Simulation summary

According to HSE06 hybrid DFT, CaFeF6 (P-1) has a computed bandgap energy of 2.19 eV.

According to r²SCAN+rVV10, K2Y4Sn2S11 (P4/ncc) has a computed bandgap energy of 1.81 eV.

At the HSE06 hybrid DFT level, Nb9MoO25 (C2) shows a computed bandgap energy of 0.10 eV.

At the r2SCAN meta-GGA level, SrPd2Zn (R-3m) shows a computed bandgap energy of 0.00 eV.

At the HSE06 hybrid DFT level, CsKNaAs (P-3m1) shows a computed bandgap energy of 0.90 eV.

According to r2SCAN meta-GGA, CsK2AlO3 (C2/m) has a computed bandgap energy of 3.61 eV.

According to HSE06 hybrid DFT, TlSrScBr6 (P-31c) has a computed bandgap energy of 3.75 eV.

According to r2SCAN meta-GGA, Li2YbNb2O7 (Imm2) has a computed bandgap energy of 0.00 eV.

According to HSE06 hybrid DFT, CoPdP2O7 (C2) has a computed bandgap energy of 2.67 eV.

According to HSE06 hybrid DFT, Fr2Pu2O7 (C2/m) has a computed bandgap energy of 2.32 eV.

At the HSE06 hybrid DFT level, NiCr15O24 (R3) shows a computed bandgap energy of 0.00 eV.

According to r2SCAN meta-GGA, La6Mg5Ag (Cmmm) has a computed bandgap energy of 0.00 eV.

According to HSE06 hybrid DFT, NaMnP2O7 (P2_1) has a computed bandgap energy of 3.23 eV.

At the HSE06 hybrid DFT level, MgSO4·5H2O (P-1) shows a computed bandgap energy of 7.11 eV.

At the HSE06 hybrid DFT level, Mo3(PO4)4 (P21/c) shows a computed bandgap energy of 1.79 eV.

According to HSE06 hybrid DFT, Li2CeTeO6 (R-3) has a computed bandgap energy of 3.60 eV.

According to r2SCAN meta-GGA, CaAuGe (Imm2) has a computed bandgap energy of 0.00 eV.

At the r²SCAN+rVV10 level, Ca3SnTe4 (Cmmm) shows a computed bandgap energy of 1.89 eV.

According to HSE06 hybrid DFT, VIrGe (P-6m2) has a computed bandgap energy of 0.00 eV.

At the HSE06 hybrid DFT level, RbYPuCl6 (P-31c) shows a computed bandgap energy of 1.78 eV.

At the HSE06 hybrid DFT level, Mg(HSeO3)2 (P2_1/c) shows a computed bandgap energy of 5.95 eV.

According to HSE06 hybrid DFT, C10H10CdCl2N2 (P2_1/c) has a computed bandgap energy of 4.66 eV.

According to r²SCAN+rVV10, Rb2ZnTiS4 (Fddd) has a computed bandgap energy of 2.64 eV.

At the HSE06 hybrid DFT level, Rb2RaBr4 (I-42d) shows a computed bandgap energy of 5.37 eV.

According to HSE06 hybrid DFT, ScInS2 (R3m) has a computed bandgap energy of 0.89 eV.

According to r2SCAN meta-GGA, SrLa2TeO7 (P2_1/c) has a computed bandgap energy of 3.76 eV.

At the GW (G₀W₀@r²SCAN) level, tetragonal TaO(PO4) shows a computed bandgap energy of 6.43 eV.

At the HSE06 hybrid DFT level, BaCaFeF7 (P2/c) shows a computed bandgap energy of 5.27 eV.

At the GW (G₀W₀@r²SCAN) level, rhodochrosite (MnCO3) (R-3c) shows a computed bandgap energy of 6.34 eV.

According to HSE06 hybrid DFT, RhPt2Au (R-3m) has a computed bandgap energy of 0.00 eV.

According to HSE06 hybrid DFT, Hf(SeO3)2 (R3) has a computed bandgap energy of 5.23 eV.

At the r²SCAN+rVV10 level, Na3PrNd2Te6 (C2/m) (remark: 4f levels left out) shows a computed bandgap energy of 1.38 eV.